When the removal of one surface atom as SiF4(g) on rearranged form of amorphous SiO2 with free OH, after adsorbing 4.1 HF per nm² (1.45 nm² cell) is calculated with RPBE//r2SCAN+rVV10 (remark: not checked against measurements; a rebuilt layer, which a real surface needn't reach; an upper bound; one patch of a glass that a learned potential made), the removal energy of the most easily removed site found, with surface species providing any ligands is 6.53 eV.
We ran rev-vdW-DF2//r2SCAN+rVV10 on the removal of one surface atom as SiF(g) on initially bare Si0.5Ge0.5(100), with buckled dimers (p(2×2)), after adsorbing 1.6 F per nm² (1.23 nm^2 surface supercell) (remark: not checked against measurements; an upper bound; one random arrangement of the alloy) and found that its removal energy of the most easily removed site found, with surface species providing any ligands is 4.35 eV.
When the removal of one surface atom as Ti(g) on initially bare TiN(100) with 2.8 × 10¹⁴ N cm⁻² replaced by O (0.71 nm^2 surface supercell) is calculated with rev-vdW-DF2//r2SCAN+rVV10 (remark: not checked against measurements; an upper bound), the removal energy of the most easily removed site found, with surface species providing any ligands is 7.94 eV.
We ran rev-vdW-DF2//r2SCAN+rVV10 on the removal of one surface atom as RuF5(g) on initially bare RuAl(110), after adsorbing 8.0 F per nm² (1.00 nm² cell) (remark: not checked against measurements; a rebuilt layer, which a real surface needn't reach; an upper bound; its electronic state is in doubt; r2SCAN+rVV10's magnetism here may be an artefact) and found that its removal energy of the most easily removed site found, with surface species providing any ligands is 14.16 eV.
When the removal of one surface atom as HfF4(g) on initially bare amorphous HfO2, after adsorbing 5.0 HF per nm² (1.20 nm² cell) is calculated with HSE06//r2SCAN+rVV10 (remark: not checked against measurements; a rebuilt layer, which a real surface needn't reach; an upper bound; one patch of a glass that a learned potential made), the removal energy of the most easily removed site found, with surface species providing any ligands is 4.52 eV.
When the removal of one surface atom as SiF2(g) on Si(111), with one H on each top Si atom, after adsorbing 1.7 HF per nm² (1.15 nm² cell) is calculated with HSE06//r2SCAN+rVV10 (remark: not checked against measurements; a rebuilt layer, which a real surface needn't reach; an upper bound), the removal energy of the most easily removed site found, with surface species providing any ligands is 1.52 eV.
When the removal of one surface atom as H2O(g) on fluorinated α-Al2O3(0001), with 15.3 bridging F per nm², after adsorbing 2.9 HF per nm² (1.37 nm² cell) is calculated with rev-vdW-DF2//r2SCAN+rVV10 (remark: not checked against measurements; a rebuilt layer, which a real surface needn't reach; an upper bound), the removal energy of the most easily removed site found, with surface species providing any ligands is 1.39 eV.
We ran RPBE//r2SCAN+rVV10 on the removal of one surface atom as AlI(g) on Al(111) surface carrying 1.2 adsorbed iodine atoms per nm², with no termination before adsorption (0.83 nm^2 surface supercell) (remark: not checked against measurements; an upper bound) and found that its removal energy of the most easily removed site found, with surface species providing any ligands is 1.98 eV.
When the removal of one surface atom as Pt(g) on initially bare Pt(110), after adsorbing 4.6 Cl per nm² (0.87 nm² cell) is calculated with r2SCAN+rVV10 (remark: not checked against measurements; an upper bound; its electronic state is in doubt), the removal energy of the most easily removed site found, with surface species providing any ligands is 6.38 eV.
We ran rev-vdW-DF2//r2SCAN+rVV10 on the removal of one surface atom as CuH(g) on initially bare Cu(110), after adsorbing 11.2 H per nm² (0.72 nm² cell) (remark: not checked against measurements; an upper bound) and found that its removal energy of the most easily removed site found, with surface species providing any ligands is 3.45 eV.
When the removal of one surface atom as PF3(g) on InP(110) (initially clean) + 4.1 HF(ads) per nm² (1.47 nm^2 surface supercell) is calculated with HSE06//r2SCAN+rVV10 (remark: not checked against measurements; a rebuilt layer, which a real surface needn't reach; an upper bound), the removal energy of the most easily removed site found, with surface species providing any ligands is 1.82 eV.
We ran HSE06//r2SCAN+rVV10 on the removal of one surface atom as SiF4(g) on (0001) surface of β-Si3N4 carrying 6.0 fluorine atoms and 6.0 NH groups per nm², following HF adsorption to a coverage of 2.7 nm⁻² (1.50 nm^2 surface supercell) (remark: not checked against measurements; a rebuilt layer, which a real surface needn't reach; an upper bound) and found that its removal energy of the most easily removed site found, with surface species providing any ligands is -0.47 eV.